DFT results

Crystal, Symmetry, Case, Functional, Result
CoPd₂, C2/m, spins alternating (010) planes, DFT (r2SCAN), density of states within about 0.4 eV of the Fermi level 0.820 states/eV per atom; largest spin moment on one atom 2.262 μB; energy relative to the ferromagnetic start 122.0 meV per Co atom
Ti₂MnAu₉, P4/mmm, -, optB86b-vdW, density of states within about 0.4 eV of the Fermi level 1.079 states/eV per atom; spin polarisation near the Fermi level 10.63 %; largest spin moment on one atom 4.065 μB
Nb₂MoVS₈, Pmm2, -, r2SCAN+D3(BJ)-ATM, density of states within about 0.4 eV of the Fermi level 0.338 states/eV per atom; largest spin moment on one atom 1.238 μB
V₃Mo₄, R3̄, -, DFT (r2SCAN), density of states within about 0.4 eV of the Fermi level 0.709 states/eV per atom
Mo₃VSe₈, Imm2, -, rev-vdW-DF2, density of states within about 0.4 eV of the Fermi level 0.370 states/eV per atom
SrCoF₄, Cmcm, -, DFT-PBEsol, density of states within about 0.4 eV of the Fermi level 0.539 states/eV per atom; spin polarisation near the Fermi level -99.58 %; largest spin moment on one atom 2.516 μB
TaNi₃AlGa, Pmm2, -, SG4, density of states within about 0.4 eV of the Fermi level 0.675 states/eV per atom
VCrB4, Pmma, -, DFT-PBEsol, density of states within about 0.4 eV of the Fermi level 0.533 states/eV per atom; spin polarisation near the Fermi level 27.07 %; shear modulus (Hill average) 213.8 GPa; Young's modulus (Hill average) 511.1 GPa; largest spin moment on one atom 0.915 μB; Poisson's ratio (Hill average) 0.196
W₂Fe₃As, P6₃/mmc, -, DFT (LDA), density of states within about 0.4 eV of the Fermi level 1.260 states/eV per atom; spin polarisation near the Fermi level -30.93 %; largest spin moment on one atom 0.939 μB
Sb₃Se₄, P6₃/m, -, DFT-PBEsol, density of states within about 0.4 eV of the Fermi level 0.443 states/eV per atom
pyrochlore PbSnO₃, -, at 6 GPa, HISS, density of states within about 0.4 eV of the Fermi level 0.279 states/eV per atom
Ta₄FeP, P4/mcc, -, SCAN, density of states within about 0.4 eV of the Fermi level 0.749 states/eV per atom